crystal & space group & case & functional & energy relative to the Cm ordering with 25% unlike pairs [meV per atom] \\
\hline
monoclinic Nb$_{2}$TaP$_{3}$ & Cm & Cm atomic arrangement with 50% mixed pairs & PET-OMat-S (machine-learned potential) & 0.675 \\
monoclinic Nb$_{3}$AsP$_{2}$ & Cm & Cm atomic arrangement with 50% mixed pairs & PET-MAD-S 1.6 (machine-learned potential) & 3.071 \\